Calculated properties

crystal; symmetry; method; result
Cs2Li2PuS4; C2/m; r²SCAN+rVV10 shifted to the HSE06 gap; "refractive index at long wavelengths 2.18; electronic permittivity 4.77; refractive index at 589 nm 2.55; birefringence at long wavelengths 0.189; birefringence at 589 nm 0.646; onset of direct absorption at 1 per μm 2.12 eV"
Nb3V(PO4)6; P1; r²SCAN+U shifted to the HSE06 gap; "refractive index at long wavelengths 1.80; electronic permittivity 3.24; refractive index at 589 nm 1.86; birefringence at long wavelengths 0.017; birefringence at 589 nm 0.024; onset of direct absorption at 1 per μm 2.73 eV"
SnNa₁₅Ge₈P; Cmcm; r²SCAN shifted to the HSE06 gap; "refractive index at long wavelengths 3.78; electronic permittivity 14.3; refractive index at 589 nm 3.80; birefringence at long wavelengths 0.115; birefringence at 589 nm 0.760; onset of direct absorption at 1 per μm 0.65 eV"
TiGaK₂Cl₆; P-1; r²SCAN+U+rVV10 shifted to the HSE06 gap; "refractive index at long wavelengths 1.86; electronic permittivity 3.45; refractive index at 589 nm 1.93; birefringence at long wavelengths 0.030; birefringence at 589 nm 0.038; Abbe number 13"
Mn₂K₃Br₂Cl₅; I4/mmm; r²SCAN+U+rVV10 shifted to the HSE06 gap; "refractive index at long wavelengths 1.72; electronic permittivity 2.96; refractive index at 589 nm 1.75; birefringence at long wavelengths 0.010; birefringence at 589 nm 0.011; Abbe number 37"
Pa₂PbSe₆; P-31m; r²SCAN+rVV10 shifted to the HSE06 gap; "refractive index at long wavelengths 2.94; electronic permittivity 8.64; refractive index at 589 nm 3.73; birefringence at long wavelengths 0.155; birefringence at 589 nm 0.144; onset of direct absorption at 1 per μm 1.56 eV"
ordered MoTe₁.₅Se₀.₅; P-6m2; r²SCAN+rVV10 shifted to the HSE06 gap; "refractive index at long wavelengths 3.92; electronic permittivity 15.3; refractive index at 589 nm 5.06; birefringence at long wavelengths 0.822; birefringence at 589 nm 1.416; onset of direct absorption at 1 per μm 1.33 eV"
Y₂SmPmN₄; P2/m; r²SCAN shifted to the HSE06 gap; "refractive index at long wavelengths 3.19; electronic permittivity 10.2; refractive index at 589 nm 2.84; birefringence at long wavelengths 0.018; birefringence at 589 nm 0.013; onset of direct absorption at 1 per μm 1.06 eV"
TiScNa₂S₄; P2/m; r²SCAN shifted to the HSE06 gap; "refractive index at long wavelengths 2.45; electronic permittivity 6.01; refractive index at 589 nm 3.21; birefringence at long wavelengths 0.372; birefringence at 589 nm 2.230; onset of direct absorption at 1 per μm 1.97 eV"
NbLi₇O₆; R3; r²SCAN shifted to the HSE06 gap; "refractive index at long wavelengths 1.84; electronic permittivity 3.40; refractive index at 589 nm 1.88; birefringence at long wavelengths 0.040; birefringence at 589 nm 0.046; Abbe number 32"
C₃H₆N₁₀O₂; Pc; r²SCAN+rVV10 shifted to the HSE06 gap; "refractive index at long wavelengths 1.83; electronic permittivity 3.35; refractive index at 589 nm 1.92; birefringence at long wavelengths 0.601; birefringence at 589 nm 0.710; Abbe number 10"
CdMg₂Se₃; Cc; r²SCAN+rVV10 shifted to the HSE06 gap; "refractive index at long wavelengths 2.20; electronic permittivity 4.86; refractive index at 589 nm 2.32; birefringence at long wavelengths 0.005; birefringence at 589 nm 0.007; Abbe number 12"
Pb₂BaBrF₅; P4/nmm; r²SCAN shifted to the HSE06 gap; "refractive index at long wavelengths 1.89; electronic permittivity 3.57; refractive index at 589 nm 1.94; birefringence at long wavelengths 0.036; birefringence at 589 nm 0.044; Abbe number 26"
FrRhS₂O₈; P-1; r²SCAN shifted to the HSE06 gap; "refractive index at long wavelengths 1.79; electronic permittivity 3.20; refractive index at 589 nm 1.83; birefringence at long wavelengths 0.076; birefringence at 589 nm 0.100; Abbe number 25"
MnMgCs₂H₆; P-3m1; r²SCAN shifted to the HSE06 gap; "refractive index at long wavelengths 1.77; electronic permittivity 3.12; refractive index at 589 nm 1.82; birefringence at long wavelengths 0.055; birefringence at 589 nm 0.074; onset of direct absorption at 1 per μm 3.13 eV"
NbTeSeI₂; C2/m; r²SCAN+rVV10 shifted to the HSE06 gap; "refractive index at long wavelengths 2.85; electronic permittivity 8.10; refractive index at 589 nm 3.22; birefringence at long wavelengths 0.291; birefringence at 589 nm 0.612; onset of direct absorption at 1 per μm 1.61 eV"
RhYTe; F-43m; r²SCAN shifted to the HSE06 gap; "refractive index at long wavelengths 3.74; electronic permittivity 14.0; refractive index at 589 nm 4.05; onset of direct absorption at 1 per μm 0.94 eV; theoretical onset above band gap 0.06 eV; onset of direct absorption at 10 per μm 1.53 eV"
VBaTeO₆; P-31c; r²SCAN shifted to the HSE06 gap; "refractive index at long wavelengths 1.91; electronic permittivity 3.63; refractive index at 589 nm 1.95; birefringence at long wavelengths 0.100; birefringence at 589 nm 0.125; Abbe number 24"
AgCs₆Br₅; C2/m; r²SCAN+rVV10 shifted to the HSE06 gap; "refractive index at long wavelengths 1.74; electronic permittivity 3.04; refractive index at 589 nm 1.84; birefringence at long wavelengths 0.001; birefringence at 589 nm 0.002; Abbe number 7.8"
PrKGeS₄; P2₁; r²SCAN+rVV10 shifted to the HSE06 gap; "refractive index at long wavelengths 2.21; electronic permittivity 4.88; refractive index at 589 nm 2.30; birefringence at long wavelengths 0.084; birefringence at 589 nm 0.103; Abbe number 18"
CaYAgSe3; C2/m; r²SCAN shifted to the HSE06 gap; "refractive index at long wavelengths 2.62; electronic permittivity 6.84; refractive index at 589 nm 2.90; birefringence at long wavelengths 0.060; birefringence at 589 nm 0.081; onset of direct absorption at 1 per μm 2.14 eV"
Na3LaBi2S6; C2/m; r²SCAN shifted to the HSE06 gap + spin-orbit coupling; "refractive index at long wavelengths 2.71; electronic permittivity 7.35; refractive index at 589 nm 3.10; birefringence at long wavelengths 0.214; birefringence at 589 nm 0.346; onset of direct absorption at 1 per μm 2.47 eV"
TaURb₂S₆; R-3m; r²SCAN+rVV10 shifted to the HSE06 gap; "refractive index at long wavelengths 2.92; electronic permittivity 8.55; refractive index at 589 nm 3.37; birefringence at long wavelengths 0.430; birefringence at 589 nm 0.561; onset of direct absorption at 1 per μm 0.98 eV"
Na2S5; Pnma; r²SCAN shifted to the HSE06 gap; "refractive index at long wavelengths 2.09; electronic permittivity 4.36; refractive index at 589 nm 2.20; birefringence at long wavelengths 0.263; birefringence at 589 nm 0.342; Abbe number 11"